Simulation summary

SnPbSSe in R3m by PBE → heat of formation -0.48 eV/atom
elemental silicon in Ia-3, No. 206, -1% equibiaxial strain in (001) by LDA → lowest zone-center optical phonon frequency (negative if imaginary) 140.1 cm-1
HfSSe in P-6m2, No. 187 by rVV10 (remark: doubtful) → N(E) within ~0.2 eV of EF 0.150 states/eV per atom
Sr2Mn2ZnPb3 in I4mm by PBEsol → atomic volume 27.4 Å³ per atom